Computed values

compound; symmetry; system; functional; result
CaTiP2O8; C2/m; +2.4% biaxial strain in the (100) plane; r2SCAN meta-GGA; "maximum distance from P to its first-shell neighbors 1.559 angstrom; strain component in the direction normal to (100) -1.391 %"
monoclinic Tl2NbBr6; C2/m; -; MACE-MPA-0 (machine-learned potential); atomic volume 35.1 Å³/atom